Simulation summary

Q: What does rev-vdW-DF2 give for the band of the antisymmetric Hf-Cl stretch of Cl bonded to Hf (2 modes per cell) at the reacting site after the step C-H* + HfCl4 → C-HfCl3* + HCl on diamond (111) slab with every top-layer C capped by a single H (cell covering 0.9 square nanometres) (remark: the product may have lower forms)?
A: The average length of the bonds undergoing the stretching vibration is 2.330 Å.

Task: estimate the r2SCAN+rVV10 result for an inhibitor layer of butanal (bound by butanal → C4H7O* + ½ H2) on bare Ru(0001) (1.57 nm² cell) (remark: this method missed its lab check on layers' densities and losses).
Answer: reaction energy per additional molecule on increasing the coverage from 3.8 to 4.4 nm⁻² 0.04 eV

Task: estimate the r2SCAN+rVV10 on rev-vdW-DF2 geometries result for an ordered monolayer of the sulfonic acid C12H26O3S (R-SO3H → RSO3* + ½ H2, R = dodecyl) on bare Cu(100) (4.51 molecules per nm², 2 per cell) (remark: this kind of calculation missed its lab check; such changes were mostly too negative).
Answer: work function change upon coating -1.19 eV

Q: What does PBE0-D3(BJ)//ωB97X-D3(BJ) give for the H⁻ + COF$_2$⁺ ion-pair channel of gas-phase CHF$_2$O under electron impact (parent molecule: difluoromethoxy radical) (remark: not checked against measurements)?
A: The thermochemical threshold at 0 K is 12.38 eV.

Q: What does ωB97M-V/SMD//B3LYP-D4 give for the first transition state (TS1) for breaking the Si-N bond of the Si3N4 model cluster Si(NH$_2$)$_2$F-NHSiH$_3$ with HF in water (1 further explicit water, etchant at 1 mol/L, associative path; at this point: Si-F forms)?
A: The WBI of the Si–N bond to the leaving group is 0.82, the IAO partial charge of the central Si is 1.91 e, the charge of the departing N atom in the intrinsic atomic orbital basis is -1.20 e and the Wiberg bond order (WBO) of the forming silicon–fluorine bond is 0.05.

Q: What does r2SCAN+rVV10 give for a 3-atom Pd cluster on the hydroxylated α-Al$_2$O$_3$(0001) surface (bridging OH density 15.3 nm⁻²) (putative global minimum, unreacted with the surface) (remark: this method missed its lab check)?
A: The E$_b$/n relative to isolated adatoms (positive = attractive) is 0.66 eV, the detachment energy of one atom to an isolated adatom is 1.66 eV and the binding energy per atom relative to free atoms (positive = bound) is 2.04 eV.

Q: What does HSE06 hybrid DFT give for Sb on N's site in β-Si3N4 in P63/m (charge -3, spin 1/2, on the N site with 3 Si at a mean 1.74 Å, about C1 symmetry, nucleus: Si with 2 N at 1.78 to 1.79 Å, 1 Sb at 2.39 Å and 1 Si at 2.40 Å, 2.39 Å from the atom with the most spin) (remark: this charge is never the stable one; the isotropic part lacks core polarization)?
A: The ²⁹Si A-tensor principal component of least magnitude is -101 MHz, the ²⁹Si A-tensor principal component of second-largest magnitude is -103 MHz and the largest-magnitude principal component of A(²⁹Si) is -124 MHz.

Q: What does ωB97M-V//ωB97X-D3(BJ) give for the gas-phase dissociation Mg(NEt2)(OH) → Mg(OH) + NEt2 (remark: not checked against measurements)?
A: The bond dissociation energy at 0 K is 3.04 eV.